DFT results

PBEsol ΔSCF on r2SCAN+rVV10 geometries run on bare W(110), surface W atom (bonded to 10 W, and to Si of the adsorbate; 0.1 Å above the adsorbate-free surface's top heavy atom) beside the adsorbed product of the step SiH2Cl2 → SiH2Cl* + Cl*, coverage 0.88 per nm² (remark: its lab check passed, but had no case like this; the product may have lower forms) finished: core-level W 4f7/2 binding energy (from the Fermi level, calibrated to one measured line) = 31.13 eV, core-level W 4f7/2 binding-energy shift (relative to the substrate's own line) = -0.26 eV